compound & symmetry & system & theory & remark & result \\
\hline
dimolybdenum carbide & Pbcn, No. 60 & In in solid solution, rich limits set by the pure elements or spontaneous vacancies, ignoring other compounds & PBEsol on r2SCAN geometries & the same calculation in r2SCAN missed its lab check & activation energy for Mo-vacancy-mediated diffusion at equilibrium under Mo-rich conditions, referenced to the most stable site 5.50 eV; Q (V_Mo mechanism, equilibrium, C-rich, from the most stable site) 5.20 eV \\
molybdenum phosphide & P-6m2, No. 187 & Fe in solid solution, rich limits set by the pure elements or spontaneous vacancies, ignoring other compounds & optB86b-vdW on r2SCAN geometries & the same calculation in r2SCAN missed its lab check & activation energy for Mo-vacancy-mediated diffusion at equilibrium under Mo-rich conditions, referenced to the most stable site 5.95 eV; Q (V_Mo mechanism, equilibrium, P-rich, from the most stable site) 4.58 eV \\